With PET-OMat-S (machine-learned potential), we obtain for Li3CaMnP3 [R-3] an elastic stiffness coefficient c44 of 33.41 GPa, a polycrystalline Poisson's ratio ν (Hill average) of 0.253, a longitudinal acoustic velocity (polycrystalline average) of 5.807 km/s, a transverse acoustic velocity vT in polycrystalline form of 3.338 km/s and an elastic Debye temperature θD of 421.2 K. With GGA-PBEsol, we obtain for RuCu [Pm-3m, No. 221] an elastic stiffness coefficient c44 of 189.5 GPa and a polycrystalline Poisson's ratio ν (Hill average) of 0.365. Calculations on Ge2SnN4 [R3m, No. 160] with PET-OMAD-S (machine-learned potential) yield an elastic stiffness coefficient c44 of 125.2 GPa, a polycrystalline Poisson's ratio ν (Hill average) of 0.226, a Vickers hardness (empirical model) of 20.20 GPa, a longitudinal acoustic velocity (polycrystalline average) of 7.420 km/s, a transverse acoustic velocity vT in polycrystalline form of 4.415 km/s and an elastic Debye temperature θD of 653.1 K. Calculations on Pb2GeSn [P3m1] with PET-OMat-S (machine-learned potential) yield an elastic stiffness coefficient c44 of 6.95 GPa. Calculations on Li [Im-3m] with GGA-PBE yield an elastic stiffness coefficient c44 of 10.97 GPa and a polycrystalline Poisson's ratio ν (Hill average) of 0.361. In experiments on Li (Im-3m), the C44 is 8.78 GPa (bcc, single crystal, 298 K) and the Poisson's ratio is 0.359 (bcc). Calculations on face-centered cubic Er with GGA-PBEsol yield an elastic stiffness coefficient c44 of 24.27 GPa and a largest on-site spin moment of 2.337 Bohr magnetons. Experimentally, Er (phase not stated) has an ordered moment of 9 μB (for Er, 4.2 K, neutron diffraction). With SevenNet-l3i5 (machine-learned potential), we obtain for Fe2Pt3Co3 [P4mm] an elastic stiffness coefficient c44 of 101.5 GPa, a polycrystalline Poisson's ratio ν (Hill average) of 0.344, a longitudinal acoustic velocity (polycrystalline average) of 4.772 km/s, a transverse acoustic velocity vT in polycrystalline form of 2.325 km/s and an elastic Debye temperature θD of 332.8 K. Calculations on BiSb3Se6 [R3m, No. 160] with PET-OMAD-S+D3(BJ) (machine-learned potential) yield an elastic stiffness coefficient c44 of 38.17 GPa. With PET-OMAD-S (machine-learned potential), we obtain for Ge5STe4 [I4/mmm, No. 139] an elastic stiffness coefficient c44 of 5.66 GPa. With MACE-MPA-0+D3(BJ) (machine-learned potential), we obtain for ScIn2AlO6 [P-6m2, No. 187] an elastic stiffness coefficient c44 of 82.10 GPa, a polycrystalline Poisson's ratio ν (Hill average) of 0.316, a longitudinal acoustic velocity (polycrystalline average) of 6.865 km/s, a transverse acoustic velocity vT in polycrystalline form of 3.564 km/s and an elastic Debye temperature θD of 518.0 K. With vdW-DF, we obtain for ferroelectric LiTaO3 [R3c] an elastic stiffness coefficient c44 of 69.06 GPa, a polycrystalline Poisson's ratio ν (Hill average) of 0.236, a longitudinal acoustic velocity (polycrystalline average) of 5.546 km/s, a transverse acoustic velocity vT in polycrystalline form of 3.260 km/s and an elastic Debye temperature θD of 481.9 K. When it is measured, the C44 is 94 GPa (single crystal, 298 K), the Poisson's ratio is 0.207 (trigonal, 298 K, Hill average of single-crystal elastic constants), the longitudinal speed of sound is 6.19 km/s, the transverse speed of sound is 3.6 km/s and the Debye temperature is 527.6 K (trigonal, 298 K, from elastic constants, Hill average of measured adiabatic single-crystal elastic constants). With SevenNet-l3i5 (machine-learned potential), we obtain for CuInHfTiO6 [R3, No. 146] an elastic stiffness coefficient c44 of 34.30 GPa, a polycrystalline Poisson's ratio ν (Hill average) of 0.339, a longitudinal acoustic velocity (polycrystalline average) of 5.257 km/s, a transverse acoustic velocity vT in polycrystalline form of 2.593 km/s and an elastic Debye temperature θD of 376.7 K. With MACE-MPA-0 (machine-learned potential), we obtain for Co3Au3PdZn [P4mm, No. 99] an elastic stiffness coefficient c44 of 76.60 GPa. Calculations on Li5HfNAs2 [P4/mmm] with MACE-MPA-0 (machine-learned potential) yield an elastic stiffness coefficient c44 of 44.61 GPa, a polycrystalline Poisson's ratio ν (Hill average) of 0.230, a longitudinal acoustic velocity (polycrystalline average) of 5.411 km/s, a transverse acoustic velocity vT in polycrystalline form of 3.203 km/s and an elastic Debye temperature θD of 431.6 K. With PET-OMAD-S (machine-learned potential), we obtain for Sn2ZnSe3 [P-3m1, No. 164] an elastic stiffness coefficient c44 of 27.49 GPa, a polycrystalline Poisson's ratio ν (Hill average) of 0.339, a longitudinal acoustic velocity (polycrystalline average) of 3.649 km/s, a transverse acoustic velocity vT in polycrystalline form of 1.799 km/s and an elastic Debye temperature θD of 210.4 K. Calculations on LiAgS [F-43m, No. 216] with PBE+D3(BJ) yield an elastic stiffness coefficient c44 of 18.74 GPa, a polycrystalline Poisson's ratio ν (Hill average) of 0.358, a longitudinal acoustic velocity (polycrystalline average) of 4.256 km/s, a transverse acoustic velocity vT in polycrystalline form of 2.003 km/s and an elastic Debye temperature θD of 260.8 K. With SevenNet-l3i5 (machine-learned potential), we obtain for Hf3V3Al6C10 [P-3m1, No. 164] an elastic stiffness coefficient c44 of 132.1 GPa, a polycrystalline Poisson's ratio ν (Hill average) of 0.245, a longitudinal acoustic velocity (polycrystalline average) of 7.358 km/s, a transverse acoustic velocity vT in polycrystalline form of 4.278 km/s and an elastic Debye temperature θD of 636.1 K. Calculations on InBNP [P3m1] (at 5 GPa) with PET-OMAD-S+D3(BJ) (machine-learned potential) yield an elastic stiffness coefficient c44 of 31.94 GPa. Calculations on NiAg [P4/mmm, No. 123] with PET-OMat-S (machine-learned potential) yield an elastic stiffness coefficient c44 of 73.61 GPa, a polycrystalline Poisson's ratio ν (Hill average) of 0.346, a longitudinal acoustic velocity (polycrystalline average) of 4.426 km/s, a transverse acoustic velocity vT in polycrystalline form of 2.150 km/s and an elastic Debye temperature θD of 297.6 K. Calculations on body-centered cubic Sr with r2SCAN meta-GGA yield an elastic stiffness coefficient c44 of 9.94 GPa and a polycrystalline Poisson's ratio ν (Hill average) of 0.359. When Sr (fcc, Fm-3m) is measured, the Poisson's ratio is 0.28 (polycrystal, derived from measured elastic moduli). With PET-OMAD-S (machine-learned potential), we obtain for Ca5Bi3 [P63/mcm, No. 193] an elastic stiffness coefficient c44 of 20.43 GPa, a polycrystalline Poisson's ratio ν (Hill average) of 0.212, a longitudinal acoustic velocity (polycrystalline average) of 3.471 km/s, a transverse acoustic velocity vT in polycrystalline form of 2.098 km/s and an elastic Debye temperature θD of 218.9 K. With PET-OMat-S (machine-learned potential), we obtain for Mg3SSeTe [P3m1, No. 156] an elastic stiffness coefficient c44 of 12.20 GPa, a polycrystalline Poisson's ratio ν (Hill average) of 0.344, a longitudinal acoustic velocity (polycrystalline average) of 4.466 km/s, a transverse acoustic velocity vT in polycrystalline form of 2.178 km/s and an elastic Debye temperature θD of 240.1 K. With MACE-MPA-0 (machine-learned potential), we obtain for Fe3GaO6 [R3] an elastic stiffness coefficient c44 of 56.61 GPa, a polycrystalline Poisson's ratio ν (Hill average) of 0.322, a longitudinal acoustic velocity (polycrystalline average) of 6.731 km/s, a transverse acoustic velocity vT in polycrystalline form of 3.451 km/s and an elastic Debye temperature θD of 523.7 K. Calculations on Sc2LaAlO6 [R3] with MACE-MPA-0 (machine-learned potential) yield an elastic stiffness coefficient c44 of 53.34 GPa, a polycrystalline Poisson's ratio ν (Hill average) of 0.318, a longitudinal acoustic velocity (polycrystalline average) of 6.930 km/s, a transverse acoustic velocity vT in polycrystalline form of 3.582 km/s and an elastic Debye temperature θD of 518.0 K. Calculations on AgY2Ge2 [P4/mbm, No. 127] with PET-OMat-S (machine-learned potential) yield an elastic stiffness coefficient c44 of 63.64 GPa, a polycrystalline Poisson's ratio ν (Hill average) of 0.257, a longitudinal acoustic velocity (polycrystalline average) of 4.637 km/s, a transverse acoustic velocity vT in polycrystalline form of 2.653 km/s and an elastic Debye temperature θD of 313.7 K. Calculations on VTa2CN2 [P3m1, No. 156] with PET-MAD-S 1.6 (machine-learned potential) yield an elastic stiffness coefficient c44 of 174.6 GPa, a polycrystalline Poisson's ratio ν (Hill average) of 0.201, a longitudinal acoustic velocity (polycrystalline average) of 6.805 km/s, a transverse acoustic velocity vT in polycrystalline form of 4.165 km/s and an elastic Debye temperature θD of 629.1 K. Calculations on Al2NP [P3m1, No. 156] with PET-OMat-S (machine-learned potential) yield an elastic stiffness coefficient c44 of 52.57 GPa, a polycrystalline Poisson's ratio ν (Hill average) of 0.281, a Vickers hardness (empirical model) of 8.805 GPa, a longitudinal acoustic velocity (polycrystalline average) of 8.432 km/s, a transverse acoustic velocity vT in polycrystalline form of 4.653 km/s and an elastic Debye temperature θD of 622.5 K. With PET-OMAD-S (machine-learned potential), we obtain for Al6P5As [P3m1, No. 156] an elastic stiffness coefficient c44 of 36.87 GPa. With PET-OMat-S (machine-learned potential), we obtain for AgCuAl2 [R3m, No. 160] an elastic stiffness coefficient c44 of 49.11 GPa, a polycrystalline Poisson's ratio ν (Hill average) of 0.308, a longitudinal acoustic velocity (polycrystalline average) of 5.165 km/s, a transverse acoustic velocity vT in polycrystalline form of 2.720 km/s and an elastic Debye temperature θD of 363.1 K. Calculations on HgZnS2 [P63mc, No. 186] with PET-MAD-S 1.6 (machine-learned potential) yield an elastic stiffness coefficient c44 of 18.37 GPa, a polycrystalline Poisson's ratio ν (Hill average) of 0.355, a longitudinal acoustic velocity (polycrystalline average) of 3.851 km/s, a transverse acoustic velocity vT in polycrystalline form of 1.826 km/s and an elastic Debye temperature θD of 216.1 K. With PET-MAD-S 1.6 (machine-learned potential), we obtain for VNbC2 [P4/mmm, No. 123] an elastic stiffness coefficient c44 of 111.1 GPa, a polycrystalline Poisson's ratio ν (Hill average) of 0.248, a longitudinal acoustic velocity (polycrystalline average) of 8.219 km/s, a transverse acoustic velocity vT in polycrystalline form of 4.756 km/s and an elastic Debye temperature θD of 722.2 K. Calculations on CdHgTe2 [P-4m2, No. 115] with PET-OMat-S (machine-learned potential) yield an elastic stiffness coefficient c44 of 19.17 GPa, a polycrystalline Poisson's ratio ν (Hill average) of 0.322, a longitudinal acoustic velocity (polycrystalline average) of 2.806 km/s, a transverse acoustic velocity vT in polycrystalline form of 1.438 km/s and an elastic Debye temperature θD of 144.3 K.